DFT results

We ran SCAN on ScGaIn2O6 (No. 146) (remark: doubtful: it includes the strain energy of another functional's geometry) and found that its alloy formation enthalpy from the R3c parent compounds ScInO3 and GaInO3 is 3.836 meV/atom.